With r2SCAN-D4//ωB97X-D3(BJ), we obtain for the gas-phase dissociative ionization e⁻ + GaBr3(PMe3) → GaBr2(PMe3)⁺ + Br + 2 e⁻ (remark: not checked against measurements) a thermochemical onset at 0 K of 9.79 eV.
With r2SCAN-D4//ωB97X-D3(BJ), we obtain for the gas-phase dissociative electron attachment e⁻ + Hdmap → CH2NMe2 + CH3CHOH⁻ (parent molecule: 1-dimethylamino-2-propanol) (remark: not checked against measurements) a thermochemical onset at 0 K of 3.49 eV.
With B2GP-PLYP-D3(BJ)//ωB97X-D3(BJ), we obtain for the gas-phase ion-pair formation e⁻ + GaH3(SMe2) → GaH2(SMe2)⁺ + H⁻ + e⁻ (remark: not checked against measurements) a thermochemical onset at 0 K of 8.39 eV.
With r2SCAN-D4//ωB97X-D3(BJ), we obtain for the gas-phase ion-pair formation e⁻ + ReO2F3 → ReO2F2⁺ + F⁻ + e⁻ (remark: not checked against measurements) a thermochemical onset at 0 K of 10.25 eV.
Calculations on the gas-phase ion-pair formation e⁻ + Nb(NtBu)(NEt2)2 → Nb(NEt2)2⁺ (rearranged) + NtBu⁻ + e⁻ with r2SCAN-D4//ωB97X-D3(BJ) (remark: not checked against measurements) yield a thermochemical onset at 0 K of 10.32 eV.
With r2SCAN-D4//ωB97X-D3(BJ), we obtain for the reaction ScI2(OH)(g) + e⁻ → ScI2⁺(g) + OH(g) + 2e⁻ (remark: not checked against measurements) a thermochemical onset at 0 K of 12.25 eV.
With PBE0-D3(BJ)//ωB97X-D3(BJ), we obtain for Br⁻ formation from gas-phase NBr by electron attachment with loss of atomic N (remark: not checked against measurements) a thermochemical onset at 0 K of -0.90 eV.
With B2GP-PLYP-D3(BJ)//ωB97X-D3(BJ), we obtain for dissociative electron attachment to gas-phase SrI2 yielding I⁻ and SrI (remark: not checked against measurements) a thermochemical onset at 0 K of 0.65 eV.
Calculations on the InF⁻ + Cl dissociation channel of electron attachment to an isolated InFCl molecule with ωB97M-V//ωB97X-D3(BJ) (remark: not checked against measurements) yield a thermochemical onset at 0 K of 1.55 eV.
With B2GP-PLYP-D3(BJ)//ωB97X-D3(BJ), we obtain for the gas-phase dissociative ionization e⁻ + SnCl(OEt) → SnCl⁺ + OEt + 2 e⁻ (remark: not checked against measurements; a structure keeps a stray imaginary mode) a thermochemical onset at 0 K of 10.65 eV.
With B2GP-PLYP-D3(BJ)//ωB97X-D3(BJ), we obtain for the gas-phase dissociative electron attachment e⁻ + MoCp(CO)(NO) → MoCp(NO)⁻ + CO (remark: not checked against measurements; the double hybrid and the other functionals disagree; spin-contaminated) a thermochemical onset at 0 K of 1.71 eV.
Calculations on the gas-phase dissociative ionization e⁻ + GeMe(NMe2) → GeMe + NMe2⁺ + 2 e⁻ with ωB97M-V//ωB97X-D3(BJ) (remark: not checked against measurements; a ground state's spin is unsure; the ion is taken intact, though it has a lower isomer) yield a thermochemical onset at 0 K of 12.06 eV.
With r2SCAN-D4//ωB97X-D3(BJ), we obtain for the gas-phase dissociative ionization e⁻ + GaMe(vinyl) → Ga(vinyl)⁺ + CH3 + 2 e⁻ (remark: not checked against measurements) a thermochemical onset at 0 K of 9.16 eV.
With r2SCAN-D4//ωB97X-D3(BJ), we obtain for the gas-phase dissociative electron attachment e⁻ + Cu(dmap) → Cu + dmap⁻ (dmap: 1-dimethylamino-2-propoxo) (remark: not checked against measurements) a thermochemical onset at 0 K of 1.33 eV.
Calculations on the gas-phase dissociative ionization e⁻ + Ti(vinyl)Cl3 → TiCl3⁺ + C2H3 + 2 e⁻ with ωB97M-V//ωB97X-D3(BJ) (remark: not checked against measurements) yield a thermochemical onset at 0 K of 11.57 eV.
Calculations on the gas-phase dissociative electron attachment e⁻ + GeMe2Et → GeMeEt + CH3⁻ with ωB97M-V//ωB97X-D3(BJ) (remark: not checked against measurements) yield a thermochemical onset at 0 K of 1.96 eV.
With B2GP-PLYP-D3(BJ)//ωB97X-D3(BJ), we obtain for the gas-phase dissociative electron attachment e⁻ + Si(NMe2)2 → Si(NMe2)⁻ + NMe2 (remark: not checked against measurements; a ground state's spin is unsure) a thermochemical onset at 0 K of 3.45 eV.
Calculations on the gas-phase dissociative ionization e⁻ + GaCl2(OiPr) → GaCl2 + OiPr⁺ (rearranged) + 2 e⁻ with ωB97M-V//ωB97X-D3(BJ) (remark: not checked against measurements) yield a thermochemical onset at 0 K of 9.25 eV.
Calculations on the gas-phase dissociative electron attachment e⁻ + styrene → C8H7⁻ (SMILES [CH]=Cc1ccccc1) + H with B2GP-PLYP-D3(BJ)//ωB97X-D3(BJ) (remark: not checked against measurements) yield a thermochemical onset at 0 K of 3.49 eV.
With PBE0-D3(BJ)//ωB97X-D3(BJ), we obtain for the gas-phase dipolar dissociation e⁻ + Co(SiCl3) → Co⁺ + SiCl3⁻ + e⁻ (remark: not checked against measurements) a thermochemical onset at 0 K of 7.42 eV.
Calculations on the gas-phase ion-pair formation e⁻ + HfCpF3 → HfF3⁺ + Cp⁻ + e⁻ with ωB97M-V//ωB97X-D3(BJ) (remark: not checked against measurements) yield a thermochemical onset at 0 K of 10.64 eV.
Calculations on the appearance of Cl⁺ from gaseous SiClI under electron impact (co-products: SiI + 2 e⁻) with B2GP-PLYP-D3(BJ)//ωB97X-D3(BJ) (remark: not checked against measurements) yield a thermochemical onset at 0 K of 17.12 eV.
Calculations on the production of SH⁻ plus Sn(SH) by dissociative attachment of a free electron to vapor-phase Sn(SH)2 with PBE0-D3(BJ)//ωB97X-D3(BJ) (remark: not checked against measurements) yield a thermochemical onset at 0 K of 0.91 eV.
With r2SCAN-D4//ωB97X-D3(BJ), we obtain for CF2⁺ formation from gas-phase CF2Br (e⁻ + CF2Br → CF2⁺ + Br + 2e⁻) (remark: not checked against measurements) a thermochemical onset at 0 K of 12.85 eV.
With r2SCAN-D4//ωB97X-D3(BJ), we obtain for the gas-phase dissociative ionization e⁻ + MoCl4(NEt2) → MoCl3(NEt2)⁺ + Cl + 2 e⁻ (remark: not checked against measurements) a thermochemical onset at 0 K of 9.70 eV.
Calculations on the appearance of Cl⁺ from gaseous SnCl2Br under electron impact (co-products: SnClBr + 2 e⁻) with r2SCAN-D4//ωB97X-D3(BJ) (remark: not checked against measurements) yield a thermochemical onset at 0 K of 15.09 eV.
Calculations on the ionizing electron–Ti(SH)4 collision producing Ti(SH)3 + SH⁺ + 2e in the gas phase with CCSD(T)//ωB97X-D3(BJ) (remark: not checked against measurements; some of this molecule's thresholds have a large triples correction) yield a thermochemical onset at 0 K of 13.59 eV.
Calculations on H atom loss on electron ionization of gaseous H3PO3 leaving a rearranged HOPHO2⁺ cation and 2 free electrons (parent molecule: phosphonic acid) with ωB97M-V//ωB97X-D3(BJ) (remark: not checked against measurements) yield a thermochemical onset at 0 K of 11.94 eV.
With CCSD(T)//ωB97X-D3(BJ), we obtain for the appearance of Cl⁺ from gaseous CClBr2 under electron impact (co-products: CBr2 + 2 e⁻) (remark: not checked against measurements) a thermochemical onset at 0 K of 15.75 eV.
With PBE0-D3(BJ)//ωB97X-D3(BJ), we obtain for the gas-phase dissociative electron attachment e⁻ + SiH2(NsBu2) → SiH(NsBu2)⁻ + H (remark: not checked against measurements) a thermochemical onset at 0 K of 1.97 eV.
Calculations on the appearance of Br⁺ from gaseous CrBr3 under electron impact (co-products: CrBr2 + 2 e⁻) with r2SCAN-D4//ωB97X-D3(BJ) (remark: not checked against measurements) yield a thermochemical onset at 0 K of 14.49 eV.
With B2GP-PLYP-D3(BJ)//ωB97X-D3(BJ), we obtain for the MoO2⁻ + S dissociation channel of electron attachment to an isolated MoO2S molecule (remark: not checked against measurements) a thermochemical onset at 0 K of 2.60 eV.